Computed values

4H-SiC [P63mc], Ga on Si's site next to O on C's site, 4H polytype, charge +1, on the Si site with 4 C at 1.89 to 1.90 Å and the C site with 4 Si at 1.88 to 1.90 Å, atom: Ga with 3 C at 1.94 Å and 1 O at 2.30 Å, part of the defect / DFT-r2SCAN / ground-state Bader charge of Ga: 1.27 e
cubic yttrium oxide, Sb-for-Y substitution, Y site with 6 O ligands, mean bond length 2.28 Å, net spin moment 1 μB when the charge is +1 and 0 μB when it is 0 / DFT-r2SCAN (remark: one charge is never the lowest (negative U); such energies were too low in their lab check) / photon energy of vertical emission on electron capture at charge +1, if radiative: 1.39 eV / optical ionization energy (vertical) for electron detrapping from charge 0: 3.95 eV
interstitial H near the interface of Al2O3 on In-terminated InAs(001), 2.1 Å into the InAs from interface 2, the lower cation-terminated (001) face of InAs against Al2O3, bonded to 1 As at charge +1, bonded to 1 In at charge -1 / DFT-HSE06 (remark: one site in one model; one charge is only metastable; includes a wider rearrangement of the stack; not converged with the cell's size; this method missed its lab check) / trap energy E$_T$ − E$_V$ for the +1/-1 transition, with respect to the InAs valence band: 0.69 eV / energy from the +1/-1 defect transition level up to the InAs CBM: -0.45 eV / (+1/-1) charge transition level above the VBM of amorphous Al$_2$O$_3$: 2.51 eV / conduction band minimum of amorphous Al$_2$O$_3$ minus the (+1/-1) charge transition level: 2.93 eV
(101) face of alpha-cristobalite (SiO$_2$) bearing 4.9 NH$_2$ groups per square nanometer, surface N atom (bonded to 2 H and Si, and to Al of the adsorbate; donating an H bond to N; 0.4 Å below the adsorbate-free surface's top heavy atom) beside the adsorbed product of the step N-H* + AlCl3 → N-AlCl2* + HCl, θ = 0.61 nm⁻² / r²SCAN+rVV10 (remark: one of several forms of this termination; the surface is metastable, as it has a lower form; the product may have lower forms) / N-H bond length (min): 1.02 Å / longest N–H bond: 1.04 Å / length of the N–Si bond: 1.80 Å / N–Al(ads) bond length: 1.99 Å / H···N distance as donor D in D–H···N: 2.15 Å
clean rutile GeO$_2$ (110) surface, ordered monolayer of the alcohol C4H10O (R-OH → RO* + H*, R = butyl, H* on a surface anion), surface density 3.74 molecules per nm², 2 in each cell / rev-vdW-DF2 (remark: not checked against measurements; sensitive to the slab's thickness; protons moved, so the layer isn't quite the equation's product) / energy change per molecule on reaction of the gas with the uncoated surface (negative if energy is released): -1.72 eV / area-normalized reaction energy with respect to the uncoated substrate and the vapor (negative values favorable): -6.4 eV/nm²
amorphous Ga-Zn oxide (Ga:Zn = 1:1), Ga atom (bonded to 4 O; 3.46 Å from the defect) at an O vacancy holding two H (charge +2; as one H on metal and a hydroxyl; the missing O was bonded to 2 Ga and 1 Zn; nearest metals Ga at 1.5 Å, Zn at 2.4 Å, Ga at 2.5 Å, Zn at 3.1 Å and Zn at 3.3 Å) / DFT-r2SCAN (remark: not checked against measurements; a learned potential made the glass; without the cell's charged background, about 0.2 eV higher per unit of positive charge; with the core hole its sign may differ) / Ga 1s binding energy shift without final-state effects, relative to the Ga average in the defect-free film: 0.23 eV / ΔE$_B$(Ga 1s, initial state) with respect to the same site in the defect-free cell: 0.52 eV
wurtzite gallium nitride, Ca-for-Ga substitution adjacent to a Be-for-Ga substitution, total magnetization (μB): 1 for q = -1, 0 for q = -2 / DD-r²SCAN (remark: the pair isn't bound at some charges; such values missed their lab check) / lattice relaxation energy in charge state -1, starting from the relaxed structure of charge state -2: 0.67 eV / Huang–Rhys S of the final charge state -1 after a vertical transition at the geometry of charge state -2: 15 / effective phonon frequency ħΩ for charge state -1 in the -1/-2 configuration coordinate diagram: 39 meV / lattice relaxation energy in charge state -2, starting from the relaxed structure of charge state -1: 0.71 eV / Huang–Rhys S of the final charge state -2 after a vertical transition at the geometry of charge state -1: 15 / effective phonon frequency ħΩ for charge state -2 in the -1/-2 configuration coordinate diagram: 41 meV
AlF adsorbed on Al-terminated Ni2Al3(10-11) / detailed balance with unit sticking on r²SCAN+rVV10//rev-vdW-DF2 (remark: the same calculation in rev-vdW-DF2 missed its lab check on binding energies) / log₁₀ of the desorption rate coefficient in s⁻¹ at 200 °C: -9.3 / log₁₀ of the desorption rate coefficient in s⁻¹ at 300 °C: -4.9 / log₁₀ of the desorption rate coefficient in s⁻¹ at 400 °C: -1.9
wurtzite zinc oxide [P6$_3$mc], Sn-for-Zn substitution adjacent to a Mg-for-Zn substitution, charge +1, spin 1/2, about Cs symmetry, nucleus: Zn with 4 O at 1.94 to 2.04 Å, 3.31 Å from the atom with the most spin, mean of 2 alike / DFT-HSE06 (remark: probably depends on the cell's size; the isotropic part lacks core polarization) / isotropic part of the zinc-67 hyperfine coupling: 18.3 MHz / b(⁶⁷Zn) (hyperfine convention A∥ = a + 2b): 0.26 MHz
an O vacancy near the interface of SiO2 on Si(001) (model 3), 5.7 Å into the amorphous SiO2 from interface 1, total charge 0, reaction: Si-Si + NH3 → Si-NH2 + H-Si / DFT-r2SCAN (remark: one path at one site in one model; an end point may not be fully relaxed; may include a change elsewhere in the stack; more than one step, with one saddle converged; not checked against measurements) / back-reaction barrier, E$_b$,rev: 2.25 eV
Co substituting for Si at the Σ5 (310)[001] symmetric tilt grain boundary in fluorite NiSi2, one solute atom per 0.92 nm² / RPBE (remark: not checked against measurements; a lower, rearranged form isn't counted; the fracture surfaces are metastable; the cut leaves faces that lie above the crystal's plain ones) / effect of solute on work of separation, per solute atom, Rice-Wang (positive = cohesion-enhancing, negative = embrittling), ground-state solute site on either fracture surface: 0.09 eV
beta-silicon nitride, C-for-Si substitution adjacent to an Al-for-Si substitution, total magnetization (μB): 0 for q = -1, 1 for q = -2 / DFT-HSE06 (remark: the pair isn't bound at some charges) / ΔQ in the one-dimensional configuration coordinate diagram (-1/-2): 3.47 amu^½ Å / max. atomic displacement, -1/-2: 0.51 Å
Na$_2$Si$_2$O$_5$ glass, one H2O molecule, at one cell's bottleneck, in a ring of 4 Na, 2 Si and 6 O atoms, centred 1.94 Å from the nearest atom of the undisturbed glass, closest contact H to O 1.48 Å, at the transition state / r²SCAN+rVV10 (remark: a learned potential made the glass; bonds of the glass change; for the intact gas, which may also react with the glass; one of the path's saddles is unconfirmed, so the barrier may be too low; a lower path may be missing) / net molecular charge (Bader): -0.08 e / maximum bond length in the molecule: 1.027 Å / greatest distance moved by any atom of the glass: 0.75 Å / strain energy E$_{strain}$ of the host glass: 0.75 eV
amorphous InGaZnO$_4$ with a low mass density of 5.24 g cm⁻³, H atom (neighbours Zn at 1.65 Å (which has 3 O), Ga at 1.96 Å (3 O); nearest O at 2.52 and 2.55 Å) at an O vacancy with one H 2.1 Å away (charge -1; as H on metal; the missing O was bonded to 2 Ga and 1 Zn; the metals nearest to the vacant site are Ga at 1.4 Å, Ga at 1.4 Å, Zn at 1.9 Å, Ga at 3.8 Å and In at 3.8 Å) / HSE06 on r²SCAN geometries (remark: such values missed their lab check, which had only other elements; a learned potential made the glass; metals trap two of the electrons, and in HSE06 such forms are almost never as stable as charge +1) / ²H quadrupole coupling constant C_Q: 0.042 MHz / quadrupole asymmetry parameter η: 0.61
BAs [F-43m], Fe on B's site at the B core of the 90° Shockley partial, Burgers vector 1/6⟨112⟩, line along ⟨110⟩, glide plane (111), core structure: glide set, with the double-period reconstruction, one defect per 13.5 Å of line / DFT-r2SCAN (remark: not checked against measurements) / Fermi level above the bulk VBM at which the defect at the core changes between charge states +1 and 0: 0.33 eV / bulk defect level (+1/0) above E$_v$: 0.34 eV / bulk defect level (0/-1) above E$_v$: 0.47 eV / bulk defect level (-1/-2) above E$_v$: 1.37 eV
non-crystalline Ga-Zn oxide of metal composition Ga:Zn = 2:1, O atom (bonded to 1 Ga and 2 Zn at 1.82 to 1.91 Å) (the lower in coupling of 2 such), quenched structure 4, no defects / HSE06 on r²SCAN geometries (remark: such values missed their lab check; a learned potential made the glass) / NQCC C_Q for ¹⁷O: 4.82 MHz